Compound & System & Method & Remark & Result \\
\hline
pristine GaAs(110) & As atom (bonded to 3 H, and to Ga of the surface) of intact adsorbed AsH3, 0.74 nm⁻² coverage & r2SCAN+rVV10 & - & d$_{min}$(As–H) 1.50 Å; longest As–H bond 1.51 Å; As–Ga bond length to the surface 2.63 Å; z coordinate relative to the highest non-hydrogen atom of the slab without adsorbate 1.7 Å \\
amorphous oxide of In and Ga in the atomic ratio 1:2 & O atom (bonded to 3 Ga; to 1 In and 2 Ga without the defect; 2.58 Å from the defect) at an O vacancy (charge +2; the missing O was bonded to 1 In and 2 Ga; nearest metals Ga at 2.1 Å, Ga at 2.4 Å, Ga at 2.8 Å, In at 3.2 Å and Ga at 3.4 Å) & r2SCAN & such values missed their lab check; a learned potential made the glass; includes a lasting rearrangement of the glass & ¹⁷O QCC (C_Q) 6.32 MHz; EFG tensor asymmetry 0.66 \\
reaction O$_3$* → O$_2$* + O* on Rh(211) precovered with 1.7 hfac per nm² & 1.78 nm² cell, hfac: hexafluoroacetylacetonate & harmonic transition-state theory on rev-vdW-DF2 & this method missed its lab check on clean surfaces' barriers; the layer has a lower arrangement that the search missed; the search may have missed a lower arrangement of the layer & log10 of the backward rate constant in site⁻¹ s⁻¹ at 300 °C and unit coverages -9.2; base-10 logarithm of the reaction probability per incident gas molecule at 300 °C, if not blocked by the layer 0.0 \\
O-site F dopant in a-InGaZnO$_4$ & in place of an O atom that had three In neighbors at 2.05, 2.06 and 2.12 Å, Fermi level at the bottom of the conduction band, with 1/2 F$_2$ and 1/2 O$_2$ as references & HSE06 (relaxed in HSE06) & a learned potential made the glass; not checked against measurements; one site in one model & formation energy in charge state +1 -0.88 eV \\
4H-SiC & $\mathrm{C_{i}}$-$\mathrm{Sc_{Si}}$ associate, 4H polytype, charge -2, spin 1/2, on the quasi-cubic site of Si, about Cs symmetry, nucleus: C with 4 Si at 1.87 to 1.90 Å, 3.04 Å from the atom with the most spin, mean of 2 alike & HSE06 & - & ¹³C isotropic hyperfine parameter a$_{iso}$ 19.7 MHz; b(¹³C) (where A∥ = a + 2b) 1.11 MHz; integrated spin magnetization in the atom's Voronoi volume 0.012 electrons; local s-channel spin population (PAW-sphere projection) 0.003 electrons; p contribution to the site's PAW-sphere spin magnetisation 0.005 electrons \\
single Nb atom adsorbed on Pt(111) & - & PBEsol & the same calculation in r2SCAN+rVV10 missed its lab check on barriers & adatom migration barrier for hopping in the most favourable direction 0.264 eV \\
amorphous oxide with a metal composition of In:Ga:Zn = 2:1:3 & O atom (bonded to 2 Ga and 1 Zn; 2.39 Å from the defect) at interstitial H (charge +1; as a hydroxyl; nearest metals In at 2.7 Å, In at 2.8 Å, Zn at 2.8 Å, Zn at 2.8 Å and Ga at 3.1 Å) & HSE06 on r2SCAN geometries & such values missed their lab check; a learned potential made the glass; includes a lasting rearrangement of the glass & ¹⁷O QCC (C_Q) 5.94 MHz \\
pristine Cu$_2$O(111) surface & reaction Cu* + HCl(g) + 2 CO(g) → Cu vacancy holding 1 H + CuCl(CO)2(g) at a top Cu atom (originally bonded to 1 O), A = 1.24 nm² per surface cell & HSE06-D3(BJ)//r2SCAN+rVV10 & not checked against measurements; its electronic state is in doubt & overall ΔE per removed atom 0.12 eV \\